DFT results

When Sr₂CaSe₃ (space group Immm) is calculated with HSE, the calculated lowest direct bandgap is 3.58 eV, the bandgap calculated with spin–orbit coupling (SOC) is 2.88 eV and the calculated spin-orbit-corrected direct band-gap energy is 3.51 eV.

When Sr₂CuO₂(CO₃) (space group I4̄2m) is calculated with HSE, the calculated lowest direct bandgap is 3.54 eV.

We ran HSE on BaMn2As2 (space group I4/mmm) and found that its calculated lowest direct bandgap is 1.33 eV.

We ran HSE on KNH₂SeO₃ (space group P2₁/c) and found that its calculated lowest direct bandgap is 5.97 eV and its bandgap calculated with spin–orbit coupling (SOC) is 5.92 eV.

When ScGaBr₄ (space group C2/m) is calculated with HSE, the calculated lowest direct bandgap is 2.00 eV and the bandgap calculated with spin–orbit coupling (SOC) is 1.98 eV.

When Cs₂CaIBr₃ (space group Immm) is calculated with HSE, the calculated lowest direct bandgap is 5.39 eV, the bandgap calculated with spin–orbit coupling (SOC) is 5.09 eV and the calculated spin-orbit-corrected direct band-gap energy is 5.17 eV.

We ran r²SCAN on Na2Ra4W2O11 (space group Amm2) and found that its calculated lowest direct bandgap is 3.77 eV and its bandgap calculated with spin–orbit coupling (SOC) is 3.71 eV.

When KFeRhCl₆ (space group P312) is calculated with HSE, the calculated lowest direct bandgap is 2.61 eV.